Crystal & Space group & Theory & Remark & Formation energy [eV per atom] \\
\hline
Co8AlB3 & P422 & OFR2 & doubtful: it includes the strain energy of another functional's geometry & -0.13 \\
CuAg$_3$Si$_2$Se$_6$ & P1 & r²SCAN & - & -0.30 \\